Calculated properties

Calculations on an O atom (neighbours Zn at 1.93 Å (which has 4 O), Zn at 2.05 Å (4 O), In at 2.18 Å (6 O), In at 2.39 Å (6 O); 2.59 Å from the defect) at an O vacancy (charge 0; the missing O was bonded to 1 In, 1 Ga and 2 Zn; nearest metals Ga at 1.5 Å, Zn at 1.8 Å, In at 2.3 Å, Zn at 2.6 Å and Ga at 3.4 Å) in amorphous InGaZnO4 quenched at 270 K/ps (1 eV line broadening, absolute energy scale set by the measured peak of ZnO) with r²SCAN with a full core hole (remark: such values missed their lab check; a learned potential made the glass; the structure isn't a minimum in HSE06; includes a lasting rearrangement of the glass) yield an oxygen K-edge photoabsorption onset (defined by σ reaching 0.25 Mb) of 531.26 eV, a spectral centroid Ec of the oxygen K-edge absorption in the range 528 to 548 eV of 538.45 eV, a X-ray absorption peak energy Ep (O K edge, 1st of 3 peaks) of 533.0 eV, an O K-edge NEXAFS peak energy (2nd peak out of 3) of 538.3 eV and an O K-edge XANES peak position (peak 3 of 3) of 541.4 eV.